Calculated properties

θ-Al₂O₃ in #12, complex of a F-for-O substitution and a F-for-O substitution, charge -1, spin 1/2, on the O site with 3 Al at a mean 1.83 Å and the O site with 3 Al at a mean 1.79 Å, about C1 symmetry
functional: r2SCAN on HSE06 geometries
sum of Al atomic spin populations: 0.69 electrons
sum of F atomic spin populations: 0.04 electrons
sum of O atomic spin populations: 0.27 electrons

wurtzite AlN, complex of a Ti-for-Al substitution and a Zr-for-Al substitution, charge -1, spin 1/2, about Cs symmetry
functional: r2SCAN on HSE06 geometries
remark: the ground state is unsure
sum of Al atomic spin populations: 0.19 electrons
sum of N atomic spin populations: 0.27 electrons
sum of Ti atomic spin populations: 0.20 electrons
sum of Zr atomic spin populations: 0.35 electrons